Calculated properties

[r2SCAN] Cs2ScU3O12 (No. 166): Sc 3d partial density of states at the Fermi level per eV per Sc atom = 0.036, U 6d partial density of states at the Fermi level per eV per U atom = 0.009, U 5f partial density of states at the Fermi level per eV per U atom = 0.27, O 2p partial density of states at the Fermi level per eV per O atom = 0.51
[r2SCAN] LiHfSnS4 (No. 74): ε′(633 nm) = 8.9, imaginary part of the relative permittivity at 633 nm = 4.5
[r2SCAN+rVV10] K2NiSe2 (Immm): me* = 0.77 m0
[r2SCAN] Hf3Cr2Ga6 (No. 59): modulus of rigidity (G) = 73.0 GPa, Young modulus = 180 GPa, transverse contraction ratio = 0.23, mass density = 9.58 g/cm^3, bulk modulus of elasticity = 112 GPa, elastic anisotropy index Aᵁ = 0.08
[r2SCAN+rVV10] Sr6RhAu (C2/m): ε′(633 nm) = -6.8, imaginary part of the relative permittivity at 633 nm = 8.6
[r2SCAN] TaVMn2Ir2Al2 (No. 115): density of states at the Fermi level = 0.043 per eV per atom
[r2SCAN+U] Ca2TiVO6 (No. 12): magnetic transition temperature (MFA) = 47 K, Curie–Weiss θ = -37 K, magnon energy bandwidth = 27 meV, highest magnon speed = 15 km s⁻¹
[r2SCAN] Rb2Sr(SeO4)2 (No. 166): linear pressure coefficient of Eg = 57.8 meV/GPa, calculated derivative of the band gap with respect to ln V = -2.42 eV, calculated slope of the minimum direct gap vs. ln(V/V0) = -2.42 eV, bulk modulus of elasticity = 41.9 GPa
[HSE06] C11H12FIN4O3 (No. 1): calculated smallest direct gap = 4.02 eV, bandgap calculated with spin–orbit coupling (SOC) = 3.84 eV, calculated smallest same-k valence-to-conduction gap with SOC = 4.01 eV
[r2SCAN+U] 8H hexagonal perovskite Ba2CrTaO6: modulus of rigidity (G) = 94.4 GPa, Young modulus = 235 GPa, transverse contraction ratio = 0.24, mass density = 7.43 g/cm^3, bulk modulus of elasticity = 153 GPa, elastic anisotropy index Aᵁ = 0.01
[r2SCAN] CaLa3Ni8 (No. 160): mean atoms-in-molecules (AIM) basin volume for Ca = 12.1 Å3, mean atoms-in-molecules (AIM) basin volume for La = 19.6 Å3, mean atoms-in-molecules (AIM) basin volume for Ni = 15.0 Å3
[r2SCAN+rVV10] Rb3K3PbI8 (No. 166): Vzz at the Rb nucleus = -1.40 ×10²¹ V/m², asymmetry parameter of the electric field gradient at Rb = 0.77, absolute value of the nuclear quadrupole coupling constant of rubidium = 4.52 MHz, max. NQR freq. (Rb) = 2.48 MHz, Vzz at the K nucleus = 0.46 ×10²¹ V/m², asymmetry parameter of the electric field gradient at K = 0.53